Calculated properties

Task: estimate the Stillinger-Weber (force field) result for STeZn2 (No. 156) (remark: without LO-TO splitting).
Answer: top optical phonon 439 cm-1

Q: What does PBEsol give for Co2Sn3Pb (Fmm2) (remark: without LO-TO splitting)?
A: The top optical phonon is 212 cm-1.

Q: What does HSE06 give for Pd7Cd intermetallic (No. 225) (under uniaxial strain of +2.4% in the [110] direction) (remark: without LO-TO splitting)?
A: The top optical phonon is 218 cm-1.

Task: estimate the rev-vdW-DF2 result for the hafnium germanide Hf2Ge (No. 140) (ε_biax = -3% in the (001) plane) (remark: without LO-TO splitting).
Answer: top optical phonon 256 cm-1

Task: estimate the HSE06 result for the zirconium carbide Zr3C2 (No. 167) (remark: without LO-TO splitting).
Answer: top optical phonon 585 cm-1

Task: estimate the PET-OMAD-S (machine-learned potential) result for thallium indium disulfide (TlInS2) (No. 160) (remark: without LO-TO splitting).
Answer: top optical phonon 266 cm-1

Task: estimate the rVV10 result for TlHgFCl2 (P21/m) (remark: without LO-TO splitting).
Answer: top optical phonon 288 cm-1

Q: What does r2SCAN give for CaGa2O7Sb2 (No. 155) (remark: without LO-TO splitting)?
A: The top optical phonon is 874 cm-1.